Computed values

NH₂/NH-terminated amorphous Si₃N₄ (4.3 NH₂/nm², 4.3 NH/nm²), reaction N-H* + MoO2(acac)2 → N-MoO2(acac)* + Hacac (MoO2(acac)2 = bis(acetylacetonato)dioxomolybdenum) at a full inhibitor layer of acetic acid (bound by AcOH + NH2* → C2H3O2* + NH3; 4.3 per nm²), 10 Pa gas pressure, 1.16 nm² cell
functional: transition-state theory on optB88-vdW//r²SCAN+rVV10
remark: not checked against measurements; an unconfirmed saddle; its edge-sharing tetrahedra may be unusually reactive; one patch of a glass that a learned potential made; the slab has a lower form; with estimated vibrations
activation energy for reaction out of the adsorbed state from the Arrhenius equation at 250 °C: 1.88 eV
log k (base 10, k in s⁻¹) for the surface reaction from the adsorbed state at 250 °C: -7.7
log10 of the reverse rate constant in s⁻¹ at 250 °C: 2.8
log10 γ (γ = reaction probability per collision) at 250 °C: -15.2

clean (0001) facet of Ru, reaction Hf(NMe2)4 → C8H23HfN4* + H* (by C-H scission; Hf(NMe2)4 = tetrakis(dimethylamido)hafnium) at a full inhibitor layer of diethyl sulfide (bound by Et2S → C2H5S* + C2H5*; 2.5 per nm²), 10 Pa gas pressure, 1.57 nm² cell
functional: transition-state theory on r²SCAN+rVV10
remark: not checked against measurements; the inhibitors move aside, over an unknown barrier; with estimated vibrations
activation energy for reaction out of the adsorbed state from the Arrhenius equation at 250 °C: 0.90 eV
log10 of the frequency factor for reaction of the adsorbed molecule in s⁻¹ at 250 °C: 8.6
log k (base 10, k in s⁻¹) for the surface reaction from the adsorbed state at 250 °C: -0.1
log10 of the reverse rate constant in s⁻¹ at 250 °C: 6.6
log10 γ (γ = reaction probability per collision) at 250 °C: -11.7

non-crystalline Al₂O₃ with 7.2 surface OH groups per square nanometer, reaction [C2H3O2]* + HfCl4 → Cl* + [C2H3O2]HfCl3* at a full inhibitor layer of acetic acid (bound by AcOH + OH* → C2H3O2* + H2O; 5.4 per nm²), 10 Pa gas pressure, 1.11 nm² cell
functional: transition-state theory on ωB97M-V//r²SCAN+rVV10
remark: not checked against measurements; one patch of a glass that a learned potential made; the reference layer relaxed to a lower form; the slab has a lower form; with estimated vibrations
activation energy for reaction out of the adsorbed state from the Arrhenius equation at 250 °C: 2.12 eV
log k (base 10, k in s⁻¹) for the surface reaction from the adsorbed state at 250 °C: -7.3
log10 of the reverse rate constant in s⁻¹ at 250 °C: 12.7
log₁₀ of the forward reaction rate per surface site (s⁻¹) at 250 °C, back reaction ignored: -7.3

bare W(110), reaction [C4H3N]H* + HfCl4 → [C4H3N]HfCl3* + HCl at a full inhibitor layer of pyrrole (bound by pyrrole → C4H4N* + ½ H2; 4.7 per nm²), 1.48 nm² cell, gas at 10 Pa
functional: transition-state theory on r²SCAN+rVV10
remark: not checked against measurements; with estimated vibrations
activation energy for reaction out of the adsorbed state from the Arrhenius equation at 250 °C: 0.94 eV
log10 of the frequency factor for reaction of the adsorbed molecule in s⁻¹ at 250 °C: 11.3
log k (base 10, k in s⁻¹) for the surface reaction from the adsorbed state at 250 °C: 2.2
log10 γ (γ = reaction probability per collision) at 250 °C: -9.1

pristine (100) surface of TiN, reaction Mo(C6H6)2 → C12H11Mo* + H* (by C-H scission, on the surface's metal atoms) at a full inhibitor layer of bis(dimethylamino)dimethylsilane (bound by SiMe2(NMe2)2 → SiC4H12N* + C2H6N*; 1.1 per nm²), 10 Pa gas pressure, 1.78 nm² cell
functional: transition-state theory on optB88-vdW//r²SCAN+rVV10
remark: not checked against measurements; from a constrained structure, not a true saddle; its electronic state is in doubt; with estimated vibrations
activation energy for reaction out of the adsorbed state from the Arrhenius equation at 250 °C: 1.89 eV
log k (base 10, k in s⁻¹) for the surface reaction from the adsorbed state at 250 °C: -5.4

non-crystalline SiO₂ with 4.1 surface OH groups per square nanometer, reaction O-H* + Ru(tmm)(CO)3 → O-Ru(CO)3(tmm·H)* (Ru(tmm)(CO)3 = tricarbonyl(trimethylenemethane)ruthenium) at a full inhibitor layer of butyltrihydroxysilane (bound by Si(nBu)(OH)3 + H* → SiC4H11O2* + H2O; 2.8 per nm²), 10 Pa gas pressure, 1.45 nm² cell
functional: transition-state theory on ωB97M-V//r²SCAN+rVV10
remark: not checked against measurements; from a constrained structure, not a true saddle; one patch of a glass that a learned potential made; the slab has a lower form; the true top may be higher; with estimated vibrations
activation energy for reaction out of the adsorbed state from the Arrhenius equation at 250 °C: 0.54 eV
log k (base 10, k in s⁻¹) for the surface reaction from the adsorbed state at 250 °C: 6.7
log10 of the reverse rate constant in s⁻¹ at 250 °C: 10.4
log₁₀ of the forward reaction rate per surface site (s⁻¹) at 250 °C, back reaction ignored: -0.4

amorphous HfO2 with 6.7 OH per nm², reaction HfCl4 → HfCl3* + Cl* at a full inhibitor layer of trimethoxy(propyl)silane (bound by Si(nPr)(OMe)3 + H* → SiC5H13O2* + CH4O; 2.5 per nm²), 1.19 nm² cell, gas at 10 Pa
functional: transition-state theory on optB88-vdW//r²SCAN+rVV10
remark: not checked against measurements; from a constrained structure, not a true saddle; one patch of a glass that a learned potential made; the top may be a constrained point on the way into the layer; with estimated vibrations
activation energy for reaction out of the adsorbed state from the Arrhenius equation at 250 °C: 0.71 eV
log k (base 10, k in s⁻¹) for the surface reaction from the adsorbed state at 250 °C: 6.6
log₁₀ of the forward reaction rate per surface site (s⁻¹) at 250 °C, back reaction ignored: 3.5

amorphous Ta2O5 with 4.7 OH per nm², reaction O-H* + Ru(tmm)(CO)3 → O-Ru(CO)3(tmm·H)* (Ru(tmm)(CO)3 = tricarbonyl(trimethylenemethane)ruthenium) at a full inhibitor layer of butanethiol (bound by BuSH + OH* → C4H9S* + H2O; 3.1 per nm²), 1.27 nm² cell, gas at 10 Pa
functional: transition-state theory on HSE06-D3(BJ)//r²SCAN+rVV10
remark: not checked against measurements; one patch of a glass that a learned potential made; the slab has a lower form; with estimated vibrations
activation energy for reaction out of the adsorbed state from the Arrhenius equation at 250 °C: 1.59 eV
log k (base 10, k in s⁻¹) for the surface reaction from the adsorbed state at 250 °C: -2.6
log10 of the reverse rate constant in s⁻¹ at 250 °C: -0.6
log₁₀ of the forward reaction rate per surface site (s⁻¹) at 250 °C, back reaction ignored: -10.6

a-TiO₂ slab with 4.1 OH per nm² following Mo(CO)₆ → Mo(CO)₅(ads) + CO(g), reaction Mo(CO)5* + H2 → Mo(CO)5(H2) (which leaves the surface), 10 Pa gas pressure, 1.46 nm² cell
functional: transition-state theory on rev-vdW-DF2//r²SCAN+rVV10
remark: not checked against measurements; one patch of a glass that a learned potential made
activation energy for reaction out of the adsorbed state from the Arrhenius equation at 250 °C: 0.70 eV
log k (base 10, k in s⁻¹) for the surface reaction from the adsorbed state at 250 °C: 4.6
log10 of the reverse rate constant in s⁻¹ at 250 °C: 8.5
log10 γ (γ = reaction probability per collision) at 250 °C: -8.1

bare Mo(110), reaction HfCl4 → HfCl3* + Cl*, 1.12 nm² cell, gas at 10 Pa
functional: transition-state theory on r²SCAN+rVV10
remark: this method missed its lab check on sticking probabilities; an unconfirmed saddle; with estimated vibrations
activation energy for reaction out of the adsorbed state from the Arrhenius equation at 250 °C: 0.09 eV
log10 of the frequency factor for reaction of the adsorbed molecule in s⁻¹ at 250 °C: 13.1
log k (base 10, k in s⁻¹) for the surface reaction from the adsorbed state at 250 °C: 12.2
log₁₀ of the forward reaction rate per surface site (s⁻¹) at 250 °C, back reaction ignored: 4.1

clean (111) facet of Cu, reaction Hf(NMe2)4 → C8H23HfN4* + H* (by C-H scission; Hf(NMe2)4 = tetrakis(dimethylamido)hafnium) at a full inhibitor layer of methanesulfonic acid (bound by MeSO3H → CH3SO3* + ½ H2; 5.4 per nm²), less one molecule per cell,, 10 Pa gas pressure, 1.48 nm² cell
functional: transition-state theory on optB88-vdW//r²SCAN+rVV10
remark: not checked against measurements; an unconfirmed saddle; the inhibitors move aside, over an unknown barrier; the reference layer relaxed to a lower form; with estimated vibrations
activation energy for reaction out of the adsorbed state from the Arrhenius equation at 250 °C: 0.47 eV
log k (base 10, k in s⁻¹) for the surface reaction from the adsorbed state at 250 °C: 8.5
log10 of the reverse rate constant in s⁻¹ at 250 °C: 3.9
log10 γ (γ = reaction probability per collision) at 250 °C: -0.2